Compound & Space group & Case & Functional & Result \\
\hline
BaCaAg$_{2}$As$_{2}$ & P$\bar{3}$m1 & - & evGW0@r2SCAN & theoretical smallest direct gap 0.337 eV \\
BaCaTi2O6 & Amm2 & +1.5% biaxial strain in the (010) plane & r²SCAN & theoretical smallest direct gap 2.835 eV \\
Pb2ZrO4 & I4/mmm & - & LAK & theoretical smallest direct gap 2.428 eV \\
Bi2Ge2O7 & Fd-3m & +2.4% uniaxial strain along [001] & DD-r2SCANH & theoretical smallest direct gap 4.704 eV \\
MgCdZnSe$_{3}$ & Imm2 & - & GGA-PBEsol & theoretical smallest direct gap 1.233 eV \\
ZnZrO$_{3}$ (zinc zirconate) & R3c & on the lattice of ZnTiO3 & WC & theoretical smallest direct gap 4.226 eV \\
C$_{8}$H$_{12}$ & C2/c & at 2 GPa & HSE06+D3(BJ) & theoretical smallest direct gap 7.316 eV; hole effective mass m$_{h}$* harmonically averaged over directions 4.332 m_e \\
C$_{6}$H$_{8}$N$_{2}$O$_{2}$ & P2$_{1}$/c & at 1.5 GPa & HSE12s & theoretical smallest direct gap 3.285 eV \\